magnesium hafnate (MgHfO3) (R-3, no. 148) by PBEsol => εs 14.6
Ag4Cu (Immm) by PET-MAD-S 1.6 (machine-learned potential) => lowest optical phonon frequency at Γ (imaginary shown as negative) 59.69 cm-1
GaAl3In3SbAs6 (Cm, no. 8) by r²SCAN => density 4.885 g/cc, average nearest-neighbor distance ⟨dNN⟩ 2.513 angstrom, cell length a 18.27 angstrom, lattice parameter b 4.184 angstrom, unit-cell parameter c 10.22 angstrom, β angle of the conventional unit cell 111.9 degrees
L12 Rh3Ta by r²SCAN (remark: without LO-TO splitting) => highest-frequency Γ mode without LO–TO splitting 228 cm-1